First-principles data

Compound & Case & Functional & Remark & Net magnetic moment [μB/atom] \\
\hline
double perovskite Ba$_{2}$YOsO$_{6}$ & (110) surface plane, 8.8 Å slab & DFT-PBEsol & not the ground state & 0.2 \\